Compound, Symmetry, Case, Method, Remark, Result, experimental value
stannite copper zinc tin sulphide, -, "lead-on-zinc substitution (PbZn), 1 in 4", DFT (PBEsol), -, theoretical HOMO-LUMO gap 0.000 eV, -
Br5 Ni1 Rb2, I4mm, "(100) face, 11.1 Å film", HISS, -, highest spin moment of any atom 1.323 μB, -
phi-AgIn2, -, "chromium-on-indium substitution (CrIn), 1 in 16", r²SCAN+rVV10, -, density of electronic states g(E) within roughly 0.4 eV on either side of the Fermi level 0.383 states/eV per atom; DOS spin polarization near EF 1.51 %; total spin moment ms of the cell 4.369 μB; highest spin moment of any atom 4.242 μB, -
Pb3 S1 Se3 Sn1, Cm, "(010) face, 4.2 Å film", HSE06 hybrid DFT, -, CBM depth below vacuum 3.0 eV, -
C1 Hf1 Zr1, P3m1, "(11-20) face, 6.5 Å film", HSE06 hybrid DFT, -, vacuum work function 3.2 eV, -
Al1 Cr3 Mn1 Se8 Zn1, R3m, -, HSE12, -, highest spin moment of any atom 4.493 μB, -
Hf3 S4 Se4 Ta1, Cm, "neutral selenium-site vacancy (VSe) (site 1 of 4), 24-atom cell", HSE06+D3(BJ), -, density of electronic states g(E) within roughly 0.4 eV on either side of the Fermi level 0.264 states/eV per atom, -
Fe2Te, P-3m1, -, r²SCAN+rVV10, doubtful, softest optical mode frequency at q = 0 (negative if unstable) 61.16 cm^-1, -
Rb2TeN2, C2/c, "neutral Te vacancy, 30-atom cell", r2SCAN meta-GGA, -, total spin moment ms of the cell 2 μB; highest spin moment of any atom 0.096 μB, -
Ba1 Cu2 Sb2, P4/nmm, -, DFT (PBEsol), -, average volume per atom 23 Å3/atom, -
VW2TaS8, P3m1, "neutral V interstitial, 36-atom cell", rVV10, -, density of electronic states g(E) within roughly 0.4 eV on either side of the Fermi level 0.464 states/eV per atom; DOS spin polarization near EF -1.18 %; total spin moment ms of the cell 6.609 μB; highest spin moment of any atom 2.689 μB, -
As1 Ba2 Bi1 Cd1, Cmc21, "(110) face, 13.7 Å film", HISS, doubtful: it includes the strain energy of another functional's geometry, surface energy 0.6 J/m^2, -
Au2 Mg3 Sc2 Zn1, P-4m2, "neutral zinc on the gold site (ZnAu) (14-fold site), 32-atom cell", vdW-DF2, -, density of electronic states g(E) within roughly 0.4 eV on either side of the Fermi level 0.498 states/eV per atom, -
Cu1 Mg1 S4 Sn1, Imma, -, DFT (PBEsol), -, density of electronic states g(E) within roughly 0.4 eV on either side of the Fermi level 0.630 states/eV per atom, -
gallium(III) fluoride, R-3m, -, evGW0@r²SCAN, -, theoretical band gap 9.8 eV, GaF3 (R-3c): band gap 9.8 eV
AlB2-type zirconium boride, -, "aluminum-on-boron substitution (AlB), 1 in 16", MS1, doubtful: it includes the strain energy of another functional's geometry, energy of substitution 3.3 eV, -
In1 La3 Mg3 Pd2, P-62m, -, SevenNet-l3i5 (machine-learned potential), -, elastic constant C44 15.82 GPa; Voigt-Reuss-Hill Poisson ratio ν_VRH 0.391; polycrystalline longitudinal sound velocity 3.481 km/s; polycrystalline transverse sound velocity 1.473 km/s; Debye temperature from elastic wave velocities 168.2 K, -
Cr4InAlC2, P-6m2, "(11-20) surface, 5.7 Å film", MACE-MPA-0 (machine-learned potential), -, surface energy 2.1 J/m^2, -
Pt2 Sn1, I4/mmm, -, HSEsol, -, density of electronic states g(E) within roughly 0.2 eV on either side of the Fermi level 0.291 states/eV per atom; mean Fermi velocity ⟨vF⟩ 12.28 10⁵ m/s, -
Y3Pt4Ge4, C2/m, "neutral Ge vacancy (3-fold site), 33-atom cell", vdW-DF2, -, density of electronic states g(E) within roughly 0.4 eV on either side of the Fermi level 0.428 states/eV per atom, -
Mg2 Sr1 Zn2, I4/mmm, "(100) face, 11.0 Å film", optB88-vdW, -, vacuum work function 3.4 eV, -
Ca1 In12 La3, P4/mmm, "neutral indium self-interstitial (In_{i}), 32-atom cell", r2SCAN meta-GGA, -, density of electronic states g(E) within roughly 0.4 eV on either side of the Fermi level 0.449 states/eV per atom, -
ordered Zr0.5Ti0.5Se2, P2/m, "bismuth-on-zirconium substitution (BiZr), 1 in 4", MS-B86bl, -, density of electronic states g(E) within roughly 0.4 eV on either side of the Fermi level 0.278 states/eV per atom, -
In2AlAsSb2, P3m1, "neutral Sb vacancy (site 3 of 4), 36-atom cell, from the pure elements", DFT (PBEsol), doubtful, formation energy E_f 2.7 eV, -